[r2SCAN meta-GGA] rhenium phosphide (Re2P) (Pnma): interband ε2 at 3 eV = 23, interband ε2 at 5 eV = 18
[r2SCAN meta-GGA] SrInAlGe2 (P3m1): interband ε2 at 3 eV = 28, interband ε2 at 5 eV = 10
[r2SCAN meta-GGA] strontium lanthanum palladium germanide (SrLaPd5Ge2) (P4/mmm): interband ε2 at 3 eV = 11, interband ε2 at 5 eV = 7.3
[r2SCAN meta-GGA] intermetallic CaYPd4Sn2 (P-6m2): interband ε2 at 0.5 eV = 31, interband ε2 at 0.75 eV = 23, interband ε2 at 1 eV = 13, interband ε2 at 1.25 eV = 9.1, interband ε2 at 1.5 eV = 7.9, interband ε2 at 2 eV = 7.4
[r2SCAN meta-GGA] intermetallic Ca3LaAl8 (R3m): interband ε2 at 3 eV = 13, interband ε2 at 5 eV = 5.4
[r2SCAN meta-GGA] intermetallic Ca4PdPt (P4/mmm): interband ε2 at 3 eV = 3.3, interband ε2 at 5 eV = 3.6
[r2SCAN+rVV10] cesium thallium zirconium bromide (CsTl2ZrBr8) (P2/m): interband ε2 at 0.5 eV = 0.00, interband ε2 at 0.75 eV = 0.01, interband ε2 at 1 eV = 0.07, interband ε2 at 1.25 eV = 0.09, interband ε2 at 1.5 eV = 0.14, interband ε2 at 2 eV = 0.08
[r2SCAN meta-GGA] strontium nickel germanide (SrNiGe) (C2/m): interband ε2 at 0.5 eV = 38, interband ε2 at 0.75 eV = 31, interband ε2 at 1 eV = 25, interband ε2 at 1.25 eV = 15, interband ε2 at 1.5 eV = 14, interband ε2 at 2 eV = 11